At the HSE06 on r2SCAN geometries level, a Zn atom (bonded to 5 O; 3.39 Å from the defect) at an O vacancy holding one H (charge +1; as H on metal; the missing O was bonded to 2 In, 1 Ga and 1 Zn; nearest metals Ga at 1.8 Å, Zn at 2.2 Å, In at 2.6 Å, In at 2.8 Å and Ga at 3.3 Å) in a-InGaZnO4 cooled at a rate of 270 × 10¹² K/s (remark: such values missed their lab check; a learned potential made the glass) shows a ⁶⁷Zn C_Q of 12.6 MHz.
At the LAK on r2SCAN geometries level, a Zn atom (bonded to 5 O; 3.60 Å from the defect) at interstitial H (charge -1; as a hydroxyl; nearest metals Zn at 2.2 Å, In at 2.6 Å, Zn at 2.9 Å, In at 3.1 Å and In at 3.1 Å) in amorphous In-Zn oxide (In:Zn = 2:1) (remark: such values missed their lab check; a learned potential made the glass; the structure isn't a minimum in HSE06; it may ionize in a larger cell; metals trap two of the electrons, and in HSE06 such forms are almost never as stable as charge +1; includes a lasting rearrangement of the glass) shows a ⁶⁷Zn C_Q of 12.8 MHz.
According to r2SCAN with semicore states, a Zn atom (bonded to 4 O at 1.97 to 2.06 Å) in amorphous oxide with a metal composition of In:Ga:Zn = 3:1:2 (defect-free, quenched sample 5) (remark: such values missed their lab check; a learned potential made the glass; the sign means little, as η is near 1) has a ⁶⁷Zn C_Q of 15.7 MHz.
According to HSE06 on r2SCAN geometries, a Zn atom (bonded to 4 O at 1.92 to 2.04 Å) in amorphous oxide with a metal composition of In:Ga:Zn = 4:1:1 (defect-free, quenched sample 1) (remark: such values missed their lab check; a learned potential made the glass) has a ⁶⁷Zn C_Q of -17.5 MHz.